Computed values

At the the study of adsorption in HSE06+D4 (starting from r2SCAN's structures) level, a Sc<sub>3</sub>Rh<sub>2</sub>Hg<sub>3</sub>(11-21) slab (space group P-62m) (remark: on one of two sides that nearly tie) shows an adsorption energy of O by HSE06+D4 of -1.83 eV. According to the study of adsorption in HSE06+D4 (starting from r2SCAN's structures), a Ta<sub>2</sub>GaC MAX phase(0001) slab (space group P6<sub>3</sub>/mmc) has an adsorption energy of O by HSE06+D4 of -2.69 eV. According to the study of adsorption in HSE06+D4 (starting from r2SCAN's structures), a Cu<sub>2</sub>ZrSe<sub>3</sub>(20-1) slab (space group C2/m) has an adsorption energy of O by HSE06+D4 of 1.44 eV, an adsorption energy of S by HSE06+D4 of 0.41 eV and an adsorption energy of O less that of S by HSE06+D4 of 1.025 eV. According to the study of adsorption in HSE06+D4 (starting from r2SCAN's structures), the (100) surface of Nb5Ga2Sb (space group I4/mcm) has an adsorption energy of O by HSE06+D4 of -2.576 eV. At the the study of adsorption in HSE06+D4 (starting from r2SCAN+rVV10's structures) level, an Ag<sub>2</sub>HgSiTe<sub>3</sub>Se(010) slab (space group Cm) shows an adsorption energy of O by HSE06+D4 of 0.48 eV, an adsorption energy of S by HSE06+D4 of 0.19 eV and an adsorption energy of O less that of S by HSE06+D4 of 0.29 eV. According to the study of adsorption in HSE06+D4 (starting from r2SCAN's structures), the (01-12) surface of Sc5Hf3N8 (space group R-3m) has an adsorption energy of O by HSE06+D4 of -0.31 eV. At the the study of adsorption in HSE06+D4 (starting from r2SCAN's structures) level, an Y<sub>3</sub>ZrN<sub>4</sub>(100) slab (space group Pm-3m) shows an adsorption energy of O by HSE06+D4 of -0.82 eV. At the the study of adsorption in HSE06+D4 (starting from r2SCAN's structures) level, a Sr<sub>2</sub>PdAl<sub>2</sub>(100) slab (space group Immm) shows an adsorption energy of O by HSE06+D4 of -2.53 eV. At the the study of adsorption in HSE06+D4 (starting from r2SCAN's structures) level, a Sc<sub>2</sub>GeTe(10-14) slab (space group R-3m) shows an adsorption energy of O by HSE06+D4 of -0.89 eV. According to the study of adsorption in HSE06+D4 (starting from r2SCAN's structures), a Cu<sub>2</sub>MgSiSe<sub>4</sub>(010) slab (space group Pmn2<sub>1</sub>) has an adsorption energy of O by HSE06+D4 of 0.92 eV, an adsorption energy of S by HSE06+D4 of 0.86 eV and an adsorption energy of O less that of S by HSE06+D4 of 0.055 eV. According to the study of adsorption in HSE06+D4 (starting from r2SCAN+rVV10's structures), a PtGeSe(010) slab (space group Pca2<sub>1</sub>) has an adsorption energy of O by HSE06+D4 of 1.83 eV, an adsorption energy of S by HSE06+D4 of 0.52 eV and an adsorption energy of O less that of S by HSE06+D4 of 1.312 eV. At the the study of adsorption in HSE06+D4 (starting from r2SCAN's structures) level, a Sc<sub>3</sub>MgAg<sub>4</sub>(001) slab (space group P4/mmm) shows an adsorption energy of O by HSE06+D4 of -1.53 eV. At the the study of adsorption in HSE06+D4 (starting from r2SCAN's structures) level, the (112) surface of CaAu4Cd2 (space group I4/mmm) shows an adsorption energy of O by HSE06+D4 of 0.91 eV. At the the study of adsorption in HSE06+D4 (starting from r2SCAN's structures) level, the (110) surface of tetragonal WSi2 (space group I4/mmm) shows an adsorption energy of O by HSE06+D4 of -0.81 eV, an adsorption energy of N by HSE06+D4 of -1.39 eV and an adsorption energy of N less that of O by HSE06+D4 of -0.58 eV. At the the study of adsorption in HSE06+D4 (starting from r2SCAN's structures) level, a Cu<sub>2</sub>SiS<sub>3</sub>(100) slab (space group Imm2) shows an adsorption energy of O by HSE06+D4 of 1.44 eV. According to the study of adsorption in HSE06+D4 (starting from r2SCAN's structures), a Ti<sub>2</sub>CN(10-14) slab (space group R-3m) has an adsorption energy of O by HSE06+D4 of 0.28 eV.